| compound | symmetry | system | method | remark | result |
|---|---|---|---|---|---|
| YCoF5 | C2/c | O substituting for F (2-fold site), 1 in 20 | HSE12s | - | theoretical gap between filled and empty levels 4.044 eV; net spin moment of the cell 13 μB; largest spin moment on one atom 3.065 μB |
| Na2HSI | P21/m | Cl substituting for S, 1 in 8 | RS-DDH | doubtful: differences from other cells or methods may come from unequal k-meshes, smearings or other settings | largest spin moment on one atom 0.308 μB |
| barium metatitanate (BaTiO₃) | C2/m | point defect Hᵢ⁰, 30-atom supercell | DFT (PBEsol) | - | net spin moment of the cell 1 μB; largest spin moment on one atom 0.304 μB |
| As₂Ba₃S₈ | P-3m1 | - | DFT-LDA | - | onset of strong absorption (10 per μm) 2.851 eV; reflectance at 589 nm 22.97 %; refractive index at 589 nm 2.828; extinction coefficient at 589 nm 0.177; refractive index at 193 nm 2.008; extinction coefficient at 193 nm 2.072 |
| VMo4Ir5 | P4/mmm | - | r2SCAN meta-GGA | - | lattice constant a 2.747 Å; lattice constant c 19.26 Å; density 15.95 g/cm³; mean distance to the nearest neighbour 2.724 Å; shortest distance between two atoms 2.674 Å |
| Cu₄InPd₇ | P-1 | - | HSE06 hybrid DFT | doubtful: it includes the strain energy of another functional's geometry | formation energy -0.31 eV per atom |
| HgTe₅Zn₄ | R3m | (11-20) facet, d_slab = 8.7 Å | HSE06 hybrid DFT | - | electron affinity 3.49 eV |
| Zr4TiSn3O16 | Pmm2 | - | DFT (PBEsol) | doubtful: the cell and its end members may not have kept one structure | energy of mixing from ZrTiO4 and ZrSnO4 in the Pmma structure 1.937 meV/atom |